Computed values

At the harmonic transition-state theory on rev-vdW-DF2 level, the reaction Rh(Me-amd)(CO)₂* → Rh(CH₃NC(CH₃)NCH₂)(CO)₂* + H* on Rh(111) precovered with 11.4 Al per nm² (1.57 nm² cell, Me-amd: N,N'-dimethylacetamidinate) (remark: this method missed its lab check on clean surfaces' barriers; the layer has a lower arrangement that the search missed; the surface itself rearranges; the search may have missed a lower arrangement of the layer; may be too fast, as any rise to the separated fragments isn't counted) shows a log10 of the reaction probability per collision from the gas (300 °C) of 0.0.
At the r2SCAN+rVV10 with HSE06 band edges level, interstitial Mo in Mg3CdTe4 (P-43m) (an ordered alloy) (remark: a lower state may be missing; spin-orbit coupling matters here, and is left out; less sure for a partly filled d or f shell; an unsure finite-size correction; the host's gap may be too narrow) shows a transition level above valence band (+3/+2) of 0.48 eV and a transition level below conduction band (+3/+2) of 2.27 eV.
At the rev-vdW-DF2//r2SCAN+rVV10 level, the removal of one surface atom as CCl4(g) on Cl-for-H exchanged 4H-SiC(0001) (12.2 per nm²) starting from one H on every top Si (0.98 nm² cell) (remark: not checked against measurements; a rebuilt layer, which a real surface needn't reach; an upper bound; on the hexagonally stacked one of this polytype's two terraces) shows a removal energy (at the easiest site found, with any ligands taken from the surface) of 10.48 eV.
According to r²SCAN, MgAl2O4 (Fd-3m) (spinel structure, in shear on (111) along [1-10], other stresses relaxed) has a shear modulus (at small strain) of 78 GPa.